First-principles data

SnGeTa2O6 in C2, #5 was studied in LAK (remark: doubtful: it includes the strain energy of another functional's geometry), where its formation energy referenced to the C2 phases of SnTaO3 and GeTaO3 equals -7.640 meV atom⁻¹.